CaLaRh₄Ge₄ in P4/mmm, tetragonal by r2SCAN meta-GGA => product of resistivity and electron mean free path along the least favourable axis 21.7 ×10⁻¹⁶ Ω m²
Pd₄Pt₅Al₄ in I4/m, tetragonal by r2SCAN meta-GGA => product of resistivity and electron mean free path along the least favourable axis 18.7 ×10⁻¹⁶ Ω m²